Calculated properties

Within SevenNet-l3i5 (machine-learned potential), Heusler GaPd2Sc (110) (film thickness 6.7 Å) is found to have a surface energy of 0.96 J/m².

Within LDA, Al3GaInP5 (11-20) [#160] (film thickness 7.8 Å) (remark: doubtful: it includes the strain energy of another functional's geometry) is found to have a surface energy of 1.00 J/m².

Within r²SCAN+D3(BJ)-ATM, the (010) surface of In4GaAs4Sb [Cm] (6.5 Å film) is found to have a surface energy of 0.66 J/m².

GaCu2Y2 (100) [#65] (film thickness 8.1 Å) was studied in SevenNet-l3i5 (machine-learned potential), where its surface energy equals 0.95 J/m².

Within PBEsol, AlCo8 (001) [#139] (film thickness 7.0 Å) is found to have a surface energy of 2.86 J/m².

GaZn8Ag2 (100) [#12] (film thickness 6.7 Å) was studied in PBEsol, where its surface energy equals 1.06 J/m².

Zn2MgSrF8 (010) [#65] (film thickness 10.6 Å) was studied in WC (remark: doubtful: it includes the strain energy of another functional's geometry), where its surface energy equals 0.46 J/m².

SnRh2Y3 (101) [#123] (film thickness 9.7 Å) was studied in PET-OMAD-S (machine-learned potential), where its surface energy equals 1.32 J/m².

Within r2SCAN, the (10-10) surface of BaPt2CuGa4 [R-3m] (3.7 Å film) is found to have a surface energy of 0.99 J/m².

Ru4CaGe6 (001) [#121] (film thickness 9.1 Å) was studied in r2SCAN (remark: doubtful: it includes the strain energy of another functional's geometry), where its surface energy equals 1.64 J/m².

MoZrN2 (010) [#62] (film thickness 4.5 Å) was studied in r2SCAN, where its surface energy equals 2.44 J/m².

Within r2SCAN, In2VZr3C2 (11-20) [#156] (film thickness 6.5 Å) is found to have a surface energy of 1.93 J/m².

Within r2SCAN, Al2Ca3Ge4 (110) [#12] (film thickness 3.8 Å) is found to have a surface energy of 0.91 J/m².

Heusler AlAu2Sc (110) (film thickness 11.5 Å) was studied in PET-OMat-S (machine-learned potential), where its surface energy equals 1.05 J/m².

InPd3 (0001) [#194] (film thickness 9.1 Å) was studied in MACE-MPA-0 (machine-learned potential), where its surface energy equals 1.17 J/m².

Rh2Sb (100) [#62] (film thickness 11.4 Å) was studied in HSE06 (remark: doubtful: it includes the strain energy of another functional's geometry), where its surface energy equals 1.41 J/m².